Simulation summary

With DFT-HSE06, we obtain for ordered Cs<sub>0.5</sub>Li<sub>0.5</sub>CdBi (No. 164) a computed energy gap of 0.00 eV.
With DFT (LDA), we obtain for TaWAs<sub>4</sub> (tantalum tungsten arsenide) (No. 8) a computed energy gap of 0.00 eV.